Calculated properties

| crystal | symmetry | functional | result | expt. |
|---|---|---|---|---|
| Ti3PdPt2In2Al | Amm2 | r2SCAN | electrons per atom (filled shells, In 5s) 1.1; band centre from the Fermi level (filled shells, In 5s) -6.62 eV; electrons per atom (filled shells, In 5p) 2.5; band centre from the Fermi level (filled shells, In 5p) -3.39 eV; electrons per atom (filled shells, Al 3p) 2.4; band centre from the Fermi level (filled shells, Al 3p) -3.48 eV | - |
| Ca<sub>2</sub>Rh<sub>5</sub>Ga<sub>4</sub> | Fmmm | r2SCAN | reflectance (450 nm) 48 %; reflectance (550 nm) 53 %; reflectance (633 nm) 56 %; reflectance (650 nm) 58 % | - |
| monoclinic lithium cobalt arsenate | P2_1/m | HSE06 | sizes of the largest moments within atomic spheres (Co) 2.63 μB | - |
| NaNiInCl<sub>6</sub> | P-31c | r2SCAN+U | mean Bader basin volume (Na) 9.7 Å³; mean Bader basin volume (Ni) 10.2 Å³; mean Bader basin volume (In) 13.6 Å³; mean Bader basin volume (Cl) 30.1 Å³ | - |
| SrIrCuSi<sub>2</sub> | I-4m2 | r2SCAN | plasma frequency 4.98 eV; rms Fermi velocity 6.48 ×10⁵ m/s; resistivity times mean free path 13.5 ×10⁻¹⁶ Ω m²; lowest plasma frequency 4.79 eV; highest plasma frequency 5.07 eV; resistivity times mean free path along best axis 12.8 ×10⁻¹⁶ Ω m² | - |
| Na6Hf2O7 | P-1 | r2SCAN | electron density of states mass 0.61 m_e; effective density of conduction states at 300 K 1.2e+19 per cm³; distance to the next conduction band 2.37 eV; hole mass 7.3 m_e; hole density of states mass 15 m_e; effective density of valence states at 300 K 1.5e+21 per cm³ | - |
| Cs<sub>3</sub>Ca<sub>2</sub>MgCl<sub>9</sub> | P-3m1 | HSE06 | calculated least direct gap 7.00 eV; calculated band gap with spin-orbit coupling 6.86 eV | - |
| NiP4 | P21/c | r2SCAN | volume 15 Å³ per atom | - |
| ScHfN<sub>2</sub> | P4/mmm | r2SCAN | plasma frequency 6.78 eV; rms Fermi velocity 9.81 ×10⁵ m/s; resistivity times mean free path 10.8 ×10⁻¹⁶ Ω m²; lowest plasma frequency 6.71 eV; highest plasma frequency 6.81 eV; resistivity times mean free path along best axis 10.7 ×10⁻¹⁶ Ω m² | - |
| Ag2GeO3 | P212121 | HSE06 | calculated least direct gap 1.33 eV; calculated band gap with spin-orbit coupling 1.30 eV | Ag2GeO3 (phase not stated): band gap 1.8 eV |
| PtCu<sub>5</sub>Zn<sub>6</sub> | Immm | r2SCAN | colour CIELAB (L*) 89; colour CIELAB (a*) 6; colour CIELAB (b*) 28; colour CIELAB (C*) 28 | - |
| LaPt5Si3 | Cmcm | r2SCAN | mean Bader basin volume (La) 21.7 Å³; mean Bader basin volume (Pt) 20.8 Å³; mean Bader basin volume (Si) 10.2 Å³ | - |
| Pd<sub>4</sub>Si | Fdd2 | r2SCAN | mean Bader basin volume (Pd) 16.9 Å³; mean Bader basin volume (Si) 8.6 Å³ | - |
| C<sub>13</sub>H<sub>14</sub>N<sub>4</sub>OS | P2<sub>1</sub> | r2SCAN+rVV10 | nearest neighbours (C–H) 1.08 Å; nearest neighbours (C–O) 1.24 Å; nearest neighbours (C–N) 1.33 Å; nearest neighbours (C–C) 1.37 Å; nearest neighbours (C–S) 1.71 Å | - |
| SrCuGa2Al | I-4m2 | r2SCAN | mean Bader basin volume (Sr) 18.6 Å³; mean Bader basin volume (Cu) 18.1 Å³; mean Bader basin volume (Ga) 24.9 Å³; mean Bader basin volume (Al) 12.1 Å³ | - |
| K6RhF12 | P-1 | HSE06 | calculated band gap 2.4 eV | - |
| Cs | I4/mmm | r2SCAN | mean Bader charge (Cs) 0.02 e | - |
| SrCuAsSe<sub>3</sub> | P2<sub>1</sub>/m | r2SCAN | electrons per atom (filled shells, Cu 3d) 9.8; band centre from the valence band top (filled shells, Cu 3d) -2.16 eV; electrons per atom (filled shells, As 4s) 2.0; band centre from the valence band top (filled shells, As 4s) -10.89 eV; electrons per atom (filled shells, As 4p) 2.6; electrons per atom (filled shells, Se 4p) 4.8 | - |
| Ca<sub>4</sub>MgNi<sub>3</sub>Si<sub>8</sub>O<sub>24</sub> | C2 | r2SCAN+U | electron density of states mass 18 m_e; effective density of conduction states at 300 K 1.9e+21 per cm³; distance to the next conduction band of its spin 0.00 eV; hole mass 14 m_e; hole density of states mass 10 m_e; effective density of valence states at 300 K 8.2e+20 per cm³ | - |
| Y<sub>4</sub>Mg<sub>3</sub>Fe | P4/mmm | r2SCAN | interband ε2 (0.5 eV) 58; interband ε2 (0.75 eV) 33; interband ε2 (1 eV) 21; interband ε2 (1.25 eV) 19; interband ε2 (1.5 eV) 18; interband ε2 (2 eV) 14 | - |
| Ba<sub>5</sub>Ti<sub>2</sub>As<sub>6</sub> | Pbam | HSE06 | calculated band gap 0.8 eV | - |
| SrPuNbO<sub>6</sub> | P-31c | r2SCAN | electron density of states mass 24 m_e; effective density of conduction states at 300 K 2.9e+21 per cm³; distance to the next conduction band of its spin 0.00 eV; hole mass 30 m_e; hole density of states mass 13 m_e; effective density of valence states at 300 K 1.2e+21 per cm³ | - |
| Ca<sub>3</sub>Rh | P6<sub>3</sub>/m | r2SCAN | colour CIELAB (L*) 75; colour CIELAB (a*) 1; colour CIELAB (b*) 1; colour CIELAB (C*) 1 | - |
| Sr<sub>5</sub>Te<sub>4</sub>S | I4/mmm | r2SCAN+rVV10 | mean Bader charge (Sr) 1.49 e; mean Bader charge (Te) -1.47 e; mean Bader charge (S) -1.56 e | - |